- 1T-VS2: PBEsol+DMFT largest lasting moment of a d shell in the paramagnet 0.466 μB, largest instantaneous moment of a d shell 1.854 μB
- orthorhombic CuMnRhSe4 (space group Imma, No. 74), As substitutional on Se (next to 1 Cu, 2 Mn and 1 Rh), 1 in 16: PBEsol+DMFT (remark: not the ground state) largest lasting moment of a d shell in the paramagnet 3.384 μB, largest instantaneous moment of a d shell 3.593 μB
- cubic RhNiCuZn(110) surface (space group F-43m, No. 216), 6.1 Å film: PBEsol+DMFT largest lasting moment of a d shell in the paramagnet 0.523 μB, largest instantaneous moment of a d shell 1.090 μB, mass enhancement of the quasiparticles 2.058
- hexagonal Y2Rh3Si (space group P6_3/mmc, No. 194): PBEsol+DMFT largest lasting moment of a d shell in the paramagnet 0.052 μB, largest instantaneous moment of a d shell 1.205 μB, mass enhancement of the quasiparticles 1.057
- monoclinic Cr5S8 (space group C2/m, No. 12): PBEsol+DMFT (remark: not the ground state) largest lasting moment of a d shell in the paramagnet 3.112 μB, largest instantaneous moment of a d shell 3.359 μB
- Cu3Au-type PtNi3(111) surface, 6.2 Å film: PBEsol+DMFT largest lasting moment of a d shell in the paramagnet 0.610 μB, largest instantaneous moment of a d shell 1.062 μB, mass enhancement of the quasiparticles 3.243
- orthorhombic VSe (space group Cmcm, No. 63), Sn substitutional on vanadium, 1 in 16: PBEsol+DMFT largest lasting moment of a d shell in the paramagnet 2.926 μB, largest instantaneous moment of a d shell 3.078 μB
- tetragonal FeRhNi2 (space group P4/mmm, No. 123), neutral antisite Rh on the Fe sublattice, 32-atom cell: PBEsol+DMFT largest lasting moment of a d shell in the paramagnet 2.602 μB, largest instantaneous moment of a d shell 2.825 μB
- tetragonal MnPtCu2 (space group I4/mmm, No. 139): PBEsol+DMFT largest lasting moment of a d shell in the paramagnet 3.787 μB, largest instantaneous moment of a d shell 3.900 μB
- RuCoNiAl, (100)-oriented film, about 7 Å thick, with Ir for the outermost Al: PBEsol+DMFT largest lasting moment of a d shell in the paramagnet 1.334 μB, largest instantaneous moment of a d shell 1.790 μB, mass enhancement of the quasiparticles 2.049
- cubic MnAl (space group Pm-3m, No. 221), Be substitutional on Mn, 6.25% Be: PBEsol+DMFT largest lasting moment of a d shell in the paramagnet 2.328 μB, largest instantaneous moment of a d shell 2.767 μB
- tetragonal TaNb2O6(100) surface (space group P4_2/mnm, No. 136), 9.8 Å film: PBEsol+DMFT largest lasting moment of a d shell in the paramagnet 0.075 μB, largest instantaneous moment of a d shell 1.441 μB
- cubic Fe7InN2 (space group Fm-3m, No. 225), Si substitutional on In, 1 in 4: PBEsol+DMFT largest lasting moment of a d shell in the paramagnet 2.801 μB, largest instantaneous moment of a d shell 2.941 μB
- rhombohedral CsCrTe2(11-20) surface (space group R-3m, No. 166), 6.2 Å film: PBEsol+DMFT largest lasting moment of a d shell in the paramagnet 3.864 μB, largest instantaneous moment of a d shell 4.021 μB
- hexagonal NbAu2 (space group P6/mmm, No. 191), Re substitutional on Au, 16.7% Re: PBEsol+DMFT largest lasting moment of a d shell in the paramagnet 0.100 μB, largest instantaneous moment of a d shell 1.758 μB
- Mn2Pt6Ni (space group Fmmm): PBEsol+DMFT (remark: not the ground state) largest lasting moment of a d shell in the paramagnet 3.693 μB, largest instantaneous moment of a d shell 3.841 μB
- quadruple perovskite Fe4Cu3CdO12, neutral vacant Fe site, 40-atom cell: PBEsol+DMFT largest lasting moment of a d shell in the paramagnet 4.456 μB, largest instantaneous moment of a d shell 4.520 μB
- Mn3FeNi2 (space group P4/mmm), (110) surface, 6.0 Å film: PBEsol+DMFT largest lasting moment of a d shell in the paramagnet 3.815 μB, largest instantaneous moment of a d shell 3.914 μB
- tetragonal MnCu2Ga (space group P4/mmm, No. 123): PBEsol+DMFT largest lasting moment of a d shell in the paramagnet 3.040 μB, largest instantaneous moment of a d shell 3.287 μB
- hexagonal Cr5Ge3C (space group P6_3/mcm, No. 193), B substitutional on C, 25% B: PBEsol+DMFT largest lasting moment of a d shell in the paramagnet 0.619 μB, largest instantaneous moment of a d shell 2.027 μB
- monoclinic SrMnBi2 (space group C2, No. 5): PBEsol+DMFT largest lasting moment of a d shell in the paramagnet 4.650 μB, largest instantaneous moment of a d shell 4.691 μB
- La2CoCuC (space group P4/mmm): PBEsol+DMFT largest lasting moment of a d shell in the paramagnet 0.173 μB, largest instantaneous moment of a d shell 1.508 μB
- Zr5Fe4Rh (space group P4/mmm), (101) surface, 9.3 Å film: PBEsol+DMFT largest lasting moment of a d shell in the paramagnet 1.902 μB, largest instantaneous moment of a d shell 2.366 μB
- monoclinic Fe3RhSb8 (space group P2/m, No. 10): PBEsol+DMFT largest lasting moment of a d shell in the paramagnet 0.607 μB, largest instantaneous moment of a d shell 1.740 μB